First-principles data

ωB97M-V//ωB97X-D3(BJ) run on gaseous CH2, name: methylene (remark: not checked against measurements) finished: vertical ionisation energy (VIE) = 10.32 eV, E(neutral) − E(anion) with both at the neutral equilibrium geometry = 0.17 eV
transition-state theory on HSE06-D3(BJ)//r²SCAN+rVV10 run on otherwise H-passivated Si(110) surface, reaction SiH4(g) → SiH3* + H* (dissociative adsorption) at two top atoms that surface each other across a trough (bare Si and bare Si), 1.25 nm² cell (remark: r2SCAN+rVV10 missed its lab check on barriers; a barrierless path may exist) finished: log10 of the number of barrier crossings per second per free site from the gas at 1 Torr, 400 °C = 4.7, log10 of the number of barrier crossings per second per free site from the gas at 1 Torr, 600 °C = 4.5, log10 of the number of barrier crossings per second per free site from the gas at 1 Torr, 800 °C = 4.5, log10 of the number of barrier crossings per second per free site from the gas at 1 Torr, 1000 °C = 4.5, log10 k_ads→TS (k in s⁻¹) at 400 °C = 11.0, log10 k_ads→TS (k in s⁻¹) at 600 °C = 11.1
ωB97M-V//ωB97X-D3(BJ) run on gas-phase dissociation SeCl(OMe)⁻ → SeCl + OCH3⁻ (remark: not checked against measurements) finished: dissociation energy at 0 K = 2.48 eV
r2SCAN meta-GGA run on an O vacancy with added N near the interface of amorphous HfO2 on amorphous In3GaZn2O8, 0.5 Å into the amorphous In3GaZn2O8 from interface 2 (remark: one site in one model; one charge is only metastable; the glass itself may hold the carrier; includes a wider rearrangement of the stack; the same calculation in HSE06 missed its lab check) finished: E(+1/-1) − EV, with EV of amorphous In3GaZn2O8 = 1.25 eV, E(0/-1) − EV, with EV of amorphous In3GaZn2O8 = 1.25 eV